DFT results

tetragonal Pt4Cu intermetallic (I4/m), (110)-oriented surface, film thickness 12.9 Å by DFT (LDA) => work function 5.62 eV
monoclinic TaW5 intermetallic (C2/m), (100)-oriented surface, film thickness 19.0 Å by BEEF-vdW => work function 4.43 eV
hexagonal calcium carbide (CaC12) (P6/mmm), 2D form, 1L by vdW-DF-C09 => work function 3.81 eV
tetragonal CaCuSn intermetallic (P4/nmm), (100)-oriented surface, film thickness 11.1 Å by hybrid DFT (HSE06) (remark: doubtful) => work function 3.59 eV
tetragonal W5Mo intermetallic (P4/mmm), (101)-oriented surface, film thickness 12.0 Å by DFT (r2SCAN) => work function 4.05 eV
tin tungsten molybdenum sulfide (SnWMoS6), neutral S-site vacancy (V(S)) (next to 1 Mo and 2 Sn) in a sheet, supercell size: 27 atoms by vdW-DF2 (remark: doubtful) => work function 5.47 eV
orthorhombic SrZn intermetallic (Pnma), (001)-oriented surface, film thickness 9.3 Å by hybrid DFT (HSE06) => work function 2.66 eV
PtB, (11-20) film, about 9 Å thick, with Ag for the outermost Pt by DFT (PBEsol) => work function 4.11 eV